First-principles data

[r2SCAN+rVV10] CsAg2BiS3 (space group P21/c): G = 10 GPa, tensile modulus = 27 GPa
[r2SCAN+rVV10] ZrCu4Ag (space group F-43m): G = 73 GPa, tensile modulus = 189 GPa
[DFT-r2SCAN] BaMnTeO6 (space group P312): G = 47 GPa, tensile modulus = 122 GPa
[DFT-r2SCAN] Ce2ThB6C3 (space group R-3m): G = 130 GPa, tensile modulus = 312 GPa
[DFT-r2SCAN] Ag24CdSn7 (space group Imm2): G = 27 GPa, tensile modulus = 73 GPa
[r2SCAN+rVV10] CoPd2Te2 (space group Ibam): G = 44 GPa, tensile modulus = 119 GPa
[DFT-r2SCAN] Pd5Pt3 (space group R-3m): G = 62 GPa, tensile modulus = 169 GPa
[r2SCAN+rVV10] monoclinic Cu2GeS3 (space group Cc): G = 37 GPa, tensile modulus = 97 GPa
[DFT-r2SCAN] Pt2Au3 (space group R-3m): G = 36 GPa, tensile modulus = 101 GPa
[r2SCAN+rVV10] Lu5Pd2Bi (space group I4/mcm): G = 28 GPa, tensile modulus = 75 GPa
[DFT-r2SCAN] BaSnF6 (space group R-3): G = 26 GPa, tensile modulus = 66 GPa
[DFT-r2SCAN] DyPd5Ge (space group P4/mmm): G = 58 GPa, tensile modulus = 155 GPa
[DFT-r2SCAN] AsTe3 (space group R-3m): G = 12 GPa, tensile modulus = 33 GPa
[DFT-r2SCAN] Ca2HfO4 (space group Pbca): G = 67 GPa, tensile modulus = 173 GPa
[r2SCAN+rVV10] MnAsS3 (space group C2/m): G = 19 GPa, tensile modulus = 47 GPa
[DFT-r2SCAN] Co4Pd3 (space group I4/mmm): G = 84 GPa, tensile modulus = 219 GPa
[DFT-r2SCAN] LiCuAl2Te4 (space group I-4): G = 20 GPa, tensile modulus = 53 GPa
[DFT-r2SCAN] Sc4Zn3Al (space group R-3m): G = 51 GPa, tensile modulus = 127 GPa
[DFT-r2SCAN] ZrCuGe2 (space group P4/nmm): G = 79 GPa, tensile modulus = 196 GPa
[DFT-r2SCAN] Sr2PdIn3 (space group Cm): G = 21 GPa, tensile modulus = 56 GPa
[DFT-r2SCAN] La4PdIn12 (space group Im-3m): G = 39 GPa, tensile modulus = 97 GPa
[r2SCAN+rVV10] Mg4TcIn8Sn3As16 (space group I-4m2): G = 26 GPa, tensile modulus = 67 GPa
[r2SCAN+rVV10] BaC4O4 (space group I4/mcm): G = 20 GPa, tensile modulus = 53 GPa
[DFT-r2SCAN] LiCu2Si (space group Fm-3m): G = 64 GPa, tensile modulus = 162 GPa
[DFT-r2SCAN] Sc2NpO6 (space group P321): G = 55 GPa, tensile modulus = 148 GPa
[DFT-r2SCAN] Mg6Pt5Cu (space group P2/m): G = 57 GPa, tensile modulus = 149 GPa
[r2SCAN+rVV10] AgGaTe2 (space group I-42d): G = 17 GPa, tensile modulus = 47 GPa
[DFT (LDA)] Hf2ZrN2 (space group R-3m): G = 129 GPa, tensile modulus = 324 GPa
[DFT-r2SCAN] La3Ni2Ga3 (space group C2/m): G = 29 GPa, tensile modulus = 75 GPa
[DFT-r2SCAN] antiperovskite Sr3PbO (space group Pm-3m): G = 39 GPa, tensile modulus = 92 GPa
[DFT-r2SCAN] filled Re3B-type V3PN: G = 120 GPa, tensile modulus = 311 GPa
[DFT-r2SCAN] Sc5SeS4 (space group R-3m): G = 55 GPa, tensile modulus = 139 GPa